DFT results

crystal; space group; method; result
hexagonal Bi2SnIn3Ca3; P-62m, no. 189; r2SCAN+rVV10; "average volume of calcium atoms by Bader partitioning 16.4 Å³; average volume of indium atoms by Bader partitioning 31.7 Å³; average volume of tin atoms by Bader partitioning 32.1 Å³; average volume of bismuth atoms by Bader partitioning 45.4 Å³"
Na2PbRh2O6; C2/m; r²SCAN; "average volume of sodium atoms by Bader partitioning 8.3 Å³; average volume of lead atoms by Bader partitioning 15.2 Å³; average volume of rhodium atoms by Bader partitioning 12.4 Å³; average volume of oxygen atoms by Bader partitioning 13.9 Å³"
rhombohedral AlRh4Si3; R3, no. 146; r²SCAN; "average volume of rhodium atoms by Bader partitioning 16.8 Å³; average volume of aluminum atoms by Bader partitioning 4.8 Å³; average volume of silicon atoms by Bader partitioning 10.9 Å³"
AcInSn2Br8; P-1; r2SCAN+rVV10; "average volume of indium atoms by Bader partitioning 31.8 Å³; average volume of actinium atoms by Bader partitioning 26.0 Å³; average volume of tin atoms by Bader partitioning 26.1 Å³; average volume of bromine atoms by Bader partitioning 40.7 Å³"
orthorhombic ZnRu3Zr4; Pmmm, no. 47; r²SCAN; "average volume of zirconium atoms by Bader partitioning 13.8 Å³; average volume of ruthenium atoms by Bader partitioning 22.5 Å³; average volume of zinc atoms by Bader partitioning 18.1 Å³"
hexagonal Pd6Sr2As3; P-62m, no. 189; r²SCAN; "average volume of strontium atoms by Bader partitioning 17.6 Å³; average volume of palladium atoms by Bader partitioning 19.7 Å³; average volume of arsenic atoms by Bader partitioning 20.2 Å³"
orthorhombic Ce2NCl3; Ibam, no. 72; r2SCAN+U; "average volume of cerium atoms by Bader partitioning 20.4 Å³; average volume of nitrogen atoms by Bader partitioning 14.9 Å³; average volume of chlorine atoms by Bader partitioning 29.6 Å³"
monoclinic SnCu2AgF8; C2/m, no. 12; r2SCAN+U; "average volume of silver atoms by Bader partitioning 20.5 Å³; average volume of copper atoms by Bader partitioning 11.9 Å³; average volume of tin atoms by Bader partitioning 9.4 Å³; average volume of fluorine atoms by Bader partitioning 14.4 Å³"
hexagonal GaCoMg2; P6_3/mmc, no. 194; r²SCAN; "average volume of magnesium atoms by Bader partitioning 7.0 Å³; average volume of cobalt atoms by Bader partitioning 28.9 Å³; average volume of gallium atoms by Bader partitioning 23.7 Å³"
NiCu4; R-3m; r²SCAN; "average volume of nickel atoms by Bader partitioning 11.2 Å³; average volume of copper atoms by Bader partitioning 11.2 Å³"
monoclinic Y4PSeS2; P2/m, no. 10; r²SCAN; "average volume of yttrium atoms by Bader partitioning 15.4 Å³; average volume of phosphorus atoms by Bader partitioning 30.1 Å³; average volume of selenium atoms by Bader partitioning 30.7 Å³; average volume of sulfur atoms by Bader partitioning 27.9 Å³"
hexagonal InPtU; P-62m, no. 189; r²SCAN; "average volume of uranium atoms by Bader partitioning 21.8 Å³; average volume of platinum atoms by Bader partitioning 25.3 Å³; average volume of indium atoms by Bader partitioning 19.7 Å³"
monoclinic PtPd2Ca8; Cm, no. 8; r²SCAN; "average volume of calcium atoms by Bader partitioning 21.0 Å³; average volume of palladium atoms by Bader partitioning 57.6 Å³; average volume of platinum atoms by Bader partitioning 55.8 Å³"
CsCl-type AlY; -; r²SCAN; "average volume of yttrium atoms by Bader partitioning 17.7 Å³; average volume of aluminum atoms by Bader partitioning 29.0 Å³"
orthorhombic Al8Cu3Y3; Immm, no. 71; r²SCAN; "average volume of yttrium atoms by Bader partitioning 16.2 Å³; average volume of copper atoms by Bader partitioning 21.2 Å³; average volume of aluminum atoms by Bader partitioning 17.6 Å³"
triclinic IrBiBa2O6; P-1, no. 2; r²SCAN; "average volume of barium atoms by Bader partitioning 22.9 Å³; average volume of bismuth atoms by Bader partitioning 15.9 Å³; average volume of iridium atoms by Bader partitioning 11.3 Å³; average volume of oxygen atoms by Bader partitioning 13.3 Å³"